Calculated properties

gas-phase oxidative addition RhCp(CO) + HCl → RhHCpCl(CO)
functional: r²SCAN-D4//ωB97X-D3(BJ)
remark: the same calculation in ωB97M-V missed its lab check on transition metals' reaction enthalpies
reaction enthalpy at 298 K: -174.6 kJ/mol

TiSi₂ (Cmcm, No. 63), glide by [101̄] on the (010) slip plane, cut between adjacent atomic planes with a spacing of 1.58 Å, lattice constants ordered as a < c < b
functional: PBEsol on r²SCAN geometries
remark: not checked against measurements
unstable stacking fault energy (relaxed only along the normal): 1835 mJ/m²

Ni(CO)₃* on Ni/Si-terminated NiSi(111) with Si* preadsorbed at 5.2 nm⁻², in-plane cell area 1.16 nm²
functional: rev-vdW-DF2
shortest bond from adsorbate Ni to surface Si: 2.33 Å
longest Ni-C bond length within the adsorbate: 1.82 Å
C-O bond length within the adsorbate: 1.15 Å

an isolated pair of neutral Zn and Os atoms, lowest electronic state found, head-on collision, by centre-of-mass energy
functional: scalar-relativistic ωB97M-V
remark: not checked against measurements; lacks spin-orbit coupling, which matters here
distance of closest approach (at 1 eV): 2.060 Å
distance of closest approach (at 3 eV): 1.886 Å
distance of closest approach (at 10 eV): 1.634 Å
distance of closest approach (at 30 eV): 1.381 Å
distance of closest approach (at 100 eV): 1.107 Å

TiN(111) with a mixed O/OH termination (O:OH = 2:1) filling all sites of the next N layer, O atom (bonded to C, and to Ti of the surface; accepting an H bond from O) of intact adsorbed hexafluoroacetylacetone (enol), adsorbed at an areal density of 1.08/nm²
functional: r²SCAN ΔSCF on r²SCAN+rVV10 geometries
remark: not checked against measurements; an idealized termination; a bond of the surface opens
core-level O 1s binding-energy shift (relative to O bonded to C in gaseous Hhfac, after adding the adsorbate-free surface's work function): -3.86 eV
initial-state part of the O 1s shift (relative to O bonded to C in gaseous Hhfac, after adding the adsorbate-free surface's work function): -1.66 eV
final-state (screening) part of the O 1s shift (relative to O bonded to C in gaseous Hhfac, after adding the adsorbate-free surface's work function): -2.20 eV

amorphous InGaZnO4, Zn atom (bonded to 4 O; 3.80 Å from the defect) at an O vacancy (charge 0; the missing O was bonded to 2 Ga and 1 Zn; nearest metals Ga at 1.6 Å, Ga at 1.6 Å, Zn at 2.0 Å, Zn at 3.8 Å and In at 3.8 Å)
functional: HSE06 on r²SCAN geometries
remark: such values missed their lab check; a learned potential made the glass
quadrupole coupling C_Q of ⁶⁷Zn: -25.3 MHz

gas-phase dissociation Nb(NtBu)H3 → NbH3 + NtBu
functional: r²SCAN-D4//ωB97X-D3(BJ)
remark: not checked against measurements; a structure keeps a stray imaginary mode
bond dissociation energy at 0 K: 5.85 eV

zircon (ZrSiO₄), Y-on-Zr substitution, energetically preferred configuration in each charge state
functional: HSE06
remark: not checked against measurements
relaxation volume (charge 0): 9.5 Å³

HfZrO4 (Pc), C on O's site, polar orthorhombic phase, Hf and Zr in alternate (001) planes, charge +3, spin 1/2, on the O site with 2 Hf and 2 Zr at a mean 2.19 Å, about C1 symmetry, nucleus: Hf with 7 O at 2.04 to 2.27 Å, 4.8 Å from the atom with the most spin
functional: PBEsol on HSE06 geometries
net spin on the atom (in its Voronoi cell): 0.005 electrons

gaseous RhCl(CO)2, 10 Pa in 100 Pa of N2
functional: unimolecular rate theory on ωB97M-V//PBE0-D3(BJ)
remark: this method missed its lab check on main-group rates; faster routes may be missing
log10 of an upper bound on the total one-step unimolecular decomposition rate in s⁻¹ (100 °C): -8.0
log10 of an upper bound on the total one-step unimolecular decomposition rate in s⁻¹ (200 °C): -2.4
log10 of an upper bound on the total one-step unimolecular decomposition rate in s⁻¹ (300 °C): 1.3
log10 of an upper bound on the total one-step unimolecular decomposition rate in s⁻¹ (400 °C): 3.8
temperature at which an upper bound on the total one-step unimolecular decomposition rate reaches 0.01 s⁻¹: 210 °C

a-GaZnO (Ga:Zn = 5:1), O atom (bonded to 2 Ga and 1 Zn at 1.88 to 1.99 Å), no defects, quench #2
functional: r²SCAN
remark: such values missed their lab check; a learned potential made the glass
quadrupole coupling C_Q of ¹⁷O: 2.95 MHz
field-gradient asymmetry η: 0.33

gaseous [Ga(OiPr)]2
functional: PBE0-D3(BJ)
dipole moment: 0.00 D
HOMO energy: -5.71 eV
theoretical HOMO-LUMO gap: 4.96 eV
zero-point energy: 514.9 kJ/mol
standard entropy at 298 K: 502 J/(mol K)
harmonic wavenumber of the strongest infrared band: 1161 cm-1

an isolated pair of neutral Kr and Bi atoms, lowest electronic state found, relative to the separate atoms
functional: scalar-relativistic LDA
remark: not checked against measurements; lacks spin-orbit coupling, which matters here
interaction energy (1.8 Å apart): 13.56 eV
interaction energy (2 Å apart): 6.553 eV
interaction energy (2.2 Å apart): 3.218 eV
interaction energy (2.4 Å apart): 1.701 eV
interaction energy (2.6 Å apart): 1.079 eV
interaction energy (2.8 Å apart): 0.615 eV

non-polar orthorhombic (Pbcn) HfO2 with Si on 3.12% of the cation sites and uncompensated vacancies on 3.12% of the O sites, stress-free, one quasi-random Hf31SiO62 cell
functional: HSE06 on r²SCAN+rVV10 geometries
remark: not checked against measurements
theoretical band gap (counting any defect levels): 1.99 eV

one ruthenium atom on an unsupported 1H-phase TaS₂ monolayer with one sulfur vacancy on the upper side, adsorption minimum, atom coming from beneath the sheet
functional: rev-vdW-DF2
remark: the same calculation in r2SCAN+rVV10 missed its lab check
height above the sheet's mid-plane: -1.93 Å

the reaction SiH2OC(CH3)(CHC(CH3)(O))* → SiHOC(CH3)(CHC(CH3)(O))* + H* on Sc/Si-terminated ScSi(010) (axes c < a < b)
functional: harmonic transition-state theory on optB88-vdW//rev-vdW-DF2
remark: the same calculation in rev-vdW-DF2 missed its lab check on barriers; the program warned about an electronic state; the barrier may be too low, as DFT didn't follow the whole path
log10 of the forward rate constant in s⁻¹ (200 °C): 8.3
log10 of the forward rate constant in s⁻¹ (300 °C): 9.1
log10 of the forward rate constant in s⁻¹ (400 °C): 9.7
log10 of the backward rate constant in s⁻¹ (300 °C, per site at unit coverages): 6.8